Simulation summary

Calculations on the reaction imidazole → C3H3N2* + H* (by C-H scission, with the H going to the surface's N) on bare TiN(100) surface (1.16 nm² slab cell, gas phase at 10 Pa) with transition-state theory on rev-vdW-DF2//r2SCAN+rVV10 (remark: this method missed its lab check on sticking probabilities; its electronic state is in doubt; with estimated vibrations) yield a log10 of the forward rate constant from the adsorbed state (s⁻¹) at 250 °C of 3.1.

Calculations on the reaction HfCp(NMe2)3 → Hf(C5H5)(NMe2)2* + NMe2* (HfCp(NMe2)3 = (cyclopentadienyl)tris(dimethylamido)hafnium) at a full inhibitor layer of acetic acid (bound by AcOH → C2H3O2* + ½ H2; 7.4 per nm²) on clean (110) surface of tungsten (1.48 nm² slab cell, gas phase at 10 Pa) with transition-state theory on rev-vdW-DF2//r2SCAN+rVV10 (remark: not checked against measurements; from a constrained structure, not a true saddle; the inhibitors move aside, over an unknown barrier; with estimated vibrations) yield a log10 of the forward rate constant from the adsorbed state (s⁻¹) at 250 °C of -67.7.

Calculations on the reaction Ru(tmm)(CO)3 → Ru(tmm)(CO)2* + CO (Ru(tmm)(CO)3 = tricarbonyl(trimethylenemethane)ruthenium) at a full inhibitor layer of trimethoxy(propyl)silane (bound by Si(nPr)(OMe)3 + H* → SiC5H13O2* + CH4O; 1.6 per nm²), less one molecule per cell, on amorphous Ta₂O₅ surface with an OH density of 4.7 nm⁻² (1.27 nm² slab cell, gas phase at 10 Pa) with transition-state theory on ωB97M-V//r2SCAN+rVV10 (remark: not checked against measurements; an unconfirmed saddle; one patch of a glass that a learned potential made; the slab has a lower form; with estimated vibrations) yield a log10 of the forward rate constant from the adsorbed state (s⁻¹) at 250 °C of -1.7.

With transition-state theory on rev-vdW-DF2//r2SCAN+rVV10, we obtain for the reaction O-H* + SiH3(NSi2H6) → O-SiH2(NSi2H6)* + H2 on methyl-terminated amorphous SiO₂ with residual OH (2.8 Si-CH₃ and 1.4 OH per nm²), a model of SiOCH (1.45 nm² slab cell, gas phase at 10 Pa) (remark: this method missed its lab check on sticking probabilities; one patch of a glass that a learned potential made; the slab may have a lower form; with estimated vibrations) a log10 of the forward rate constant from the adsorbed state (s⁻¹) at 250 °C of -1.1.

Calculations on the reaction Ru(EtCp)(NC4H4) → Ru(NC4H4)* + EtCp* (Ru(EtCp)(NC4H4) = (ethylcyclopentadienyl)(pyrrolyl)ruthenium) on Cu₂O(100) with a bridging OH density of 5.6 nm⁻², as a model of the native oxide on Cu (1.43 nm² slab cell, gas phase at 10 Pa) with transition-state theory on HSE06-D3(BJ)//r2SCAN+rVV10 (remark: r2SCAN+rVV10 missed its lab check on sticking probabilities; with estimated vibrations) yield a log10 of the forward rate constant from the adsorbed state (s⁻¹) at 250 °C of -23.8.

With transition-state theory on optB88-vdW//r2SCAN+rVV10, we obtain for the reaction Hf(NMe2)4 → Hf(NMe2)3* + NMe2* (Hf(NMe2)4 = tetrakis(dimethylamido)hafnium) at a full inhibitor layer of pyridine (bound by pyridine → C5H4N* + ½ H2; 4.7 per nm²), less one molecule per cell, on clean (111) surface of copper (1.48 nm² slab cell, gas phase at 10 Pa) (remark: not checked against measurements; from a constrained structure, not a true saddle; the inhibitors move aside, over an unknown barrier; with estimated vibrations) a log10 of the forward rate constant from the adsorbed state (s⁻¹) at 250 °C of -18.5.

Calculations on the reaction SiH2I2 → SiH2I* + I* on amorphous Si₃N₄ with surface densities of 4.3 NH₂ and 4.3 NH per nm² (1.16 nm² slab cell, gas phase at 10 Pa) with transition-state theory on optB88-vdW//r2SCAN+rVV10 (remark: r2SCAN+rVV10 missed its lab check on sticking probabilities; its edge-sharing tetrahedra may be unusually reactive; one patch of a glass that a learned potential made; the adsorbed molecule has a nearly broken bond; the slab has a lower form; with estimated vibrations) yield a log10 of the forward rate constant from the adsorbed state (s⁻¹) at 250 °C of 3.1.

With transition-state theory on rev-vdW-DF2//r2SCAN+rVV10, we obtain for the reaction [C2H3O2]* + HfCp(NMe2)3 → NMe2* + [C2H3O2]Hf(C5H5)(NMe2)2* (HfCp(NMe2)3 = (cyclopentadienyl)tris(dimethylamido)hafnium) at a full inhibitor layer of acetic acid (bound by AcOH → C2H3O2* + ½ H2; 7.6 per nm²) on clean (0001) surface of ruthenium (1.57 nm² slab cell, gas phase at 10 Pa) (remark: not checked against measurements; from a constrained structure, not a true saddle; with estimated vibrations) a log10 of the forward rate constant from the adsorbed state (s⁻¹) at 250 °C of -47.3.